Computed values

## oxygen adsorbed on a single atomic layer of molybdenum on palladium (111)
PET-MAD (a learned potential) results
O adsorption energy at 1/4 ML: -5.23 eV
O adsorption energy from 1/4 to 1/2 ML: -5.21 eV
O adsorption energy from 1/2 to 1 ML: -4.56 eV
upright O vibration at 1/4 ML: 487 cm⁻¹

## O on Tc(0001) under -2% strain
HSE06 (our DFT code, free layers: 2, k points: 12, layers: 4) results
O adsorption energy at 1/4 ML: -3.50 eV
O adsorption energy from 1/4 to 1/2 ML: -3.19 eV
change in work function at 1/4 ML: 0.42 eV

## oxygen adsorbed on a single atomic layer of platinum on iridium (111)
r2SCAN (VASP, four layers) results
O adsorption energy at 1/4 ML: -0.73 eV
upright O vibration at 1/4 ML: 466 cm⁻¹

## O on Al–Pd–Al(111) under +2% strain
the mean of r2SCAN and BEEF-vdW results
O adsorption energy at 1/4 ML: -4.42 eV
O adsorption energy from 1/4 to 1/2 ML: -4.77 eV
O adsorption energy from 1/2 to 1 ML: -5.50 eV
change in work function at 1/4 ML: 0.04 eV
upright O vibration at 1/4 ML: 420 cm⁻¹
energy of swapping the top two layers under oxygen: 2.5 eV/atom

## oxygen adsorbed on a single atomic layer of cobalt on nickel (111)
the mean of r2SCAN and BEEF-vdW results
O adsorption energy at 1/4 ML: -2.63 eV
energy of swapping the top two layers under oxygen: 0.064 eV/atom

## oxygen on a monolayer of Co on Rh on Ru(0001) at -4% strain
the mean of r2SCAN and BEEF-vdW results
O adsorption energy at 1/4 ML: -1.39 eV
energy of swapping the top two layers under oxygen: 0.40 eV/atom

## O on Sc(0001) under +0.7% strain
RPA (GPAW) results
O adsorption energy at 1/4 ML: -6.59 eV

## O on Ni(111) under +2% strain
r2SCAN (our DFT code, free layers: 2, k points: 12, layers: 4) results
O adsorption energy at 1/4 ML: -2.70 eV

## +3%-strained Pd(1 ML)/Ru(0001) surface with adsorbed oxygen
HSE06 (our DFT code, free layers: 2, layers: 4) results
O adsorption energy at 1/4 ML: -0.61 eV
change in work function at 1/4 ML: 1.21 eV

## +3.6%-strained Ir(1 ML)/Cu(111) surface with adsorbed oxygen
BEEF-vdW (VASP, free layers: 2, k points: 12, layers: 4, spin orbit: False) results
O adsorption energy at 1/4 ML: -1.69 eV
upright O vibration at 1/4 ML: 537 cm⁻¹

## O on Ti(0001) under -3% strain
the mean of r2SCAN and BEEF-vdW results
O adsorption energy at 1/4 ML: -6.02 eV
O adsorption energy from 1/4 to 1/2 ML: -5.54 eV
O adsorption energy from 1/2 to 1 ML: -4.69 eV
change in work function at 1/4 ML: -0.18 eV
upright O vibration at 1/4 ML: 469 cm⁻¹
energy of swapping the top two layers under oxygen: 0.00 eV/atom

## O/Rh/Ru/Rh(111)
the mean of r2SCAN and BEEF-vdW results
O adsorption energy at 1/4 ML: -1.82 eV
O adsorption energy from 1/4 to 1/2 ML: -1.15 eV
O adsorption energy from 1/2 to 1 ML: -0.31 eV
energy of swapping the top two layers under oxygen: -0.11 eV/atom

## O on Rh(111) under +1% strain
RPA (GPAW, free layers: 2, k points: 12, layers: 4) results
O adsorption energy at 1/4 ML: -1.84 eV
O adsorption energy from 1/4 to 1/2 ML: -1.52 eV

## O on Cr(110) under +3% strain
the mean of r2SCAN and BEEF-vdW results
O adsorption energy at 1/4 ML: -4.58 eV
O adsorption energy from 1/4 to 1/2 ML: -3.94 eV
O adsorption energy from 1/2 to 1 ML: -3.05 eV
change in work function at 1/4 ML: 0.09 eV
upright O vibration at 1/4 ML: 503 cm⁻¹
energy of swapping the top two layers under oxygen: 0.00 eV/atom

## +1.6%-strained Rh(1 ML)/Os(0001) surface with adsorbed oxygen
the mean of r2SCAN and BEEF-vdW results
O adsorption energy at 1/4 ML: -1.86 eV
O adsorption energy from 1/4 to 1/2 ML: -1.38 eV
O adsorption energy from 1/2 to 1 ML: -1.02 eV
change in work function at 1/4 ML: 0.92 eV
upright O vibration at 1/4 ML: 498 cm⁻¹
energy of swapping the top two layers under oxygen: 0.13 eV/atom

## oxygen on Al(111) at +2% strain
the mean of r2SCAN and BEEF-vdW results
O adsorption energy at 1/4 ML: -4.50 eV
O adsorption energy from 1/4 to 1/2 ML: -4.96 eV
O adsorption energy from 1/2 to 1 ML: -5.21 eV
change in work function at 1/4 ML: -0.12 eV
upright O vibration at 1/4 ML: 372 cm⁻¹
energy of swapping the top two layers under oxygen: 0.00 eV/atom

## oxygen on W(110)
BEEF-vdW (VASP, free layers: 2, k points: 12, layers: 4, spin orbit: False) results
O adsorption energy at 1/4 ML: -4.07 eV
upright O vibration at 1/4 ML: 493 cm⁻¹

## O on V(110) under +2% strain
the mean of r2SCAN and BEEF-vdW results
O adsorption energy at 1/4 ML: -5.22 eV
O adsorption energy from 1/4 to 1/2 ML: -4.64 eV
O adsorption energy from 1/2 to 1 ML: -3.78 eV
change in work function at 1/4 ML: -0.14 eV
upright O vibration at 1/4 ML: 498 cm⁻¹
energy of swapping the top two layers under oxygen: 0.00 eV/atom

## oxygen on a monolayer of Pd on Ru on Ir(111)
HSE06 (VASP, free layers: 2, layers: 4) results
O adsorption energy at 1/4 ML: -0.60 eV
O adsorption energy from 1/4 to 1/2 ML: 0.06 eV
change in work function at 1/4 ML: 1.35 eV

## O-covered Lu(0001)
the mean of r2SCAN and BEEF-vdW results
O adsorption energy at 1/4 ML: -6.32 eV
energy of swapping the top two layers under oxygen: 0.00 eV/atom

## oxygen adsorbed on a single atomic layer of rhenium on ruthenium (0001)
the mean of r2SCAN and BEEF-vdW results
O adsorption energy at 1/4 ML: -3.36 eV
energy of swapping the top two layers under oxygen: 0.085 eV/atom

## O/Ni_2ML/Cu(111) (+2% strain)
RPA (VASP, k points: 12) results
O adsorption energy at 1/4 ML: -2.44 eV

## O on Nb(110) under +2% strain
HSE06 (VASP, free layers: 2, k points: 12, layers: 4) results
O adsorption energy at 1/4 ML: -5.10 eV
change in work function at 1/4 ML: -0.24 eV

## +3%-strained Mo(1 ML)/Pt(111) surface with adsorbed oxygen
r2SCAN (VASP, free layers: 2, layers: 4) results
O adsorption energy at 1/4 ML: -4.69 eV
upright O vibration at 1/4 ML: 505 cm⁻¹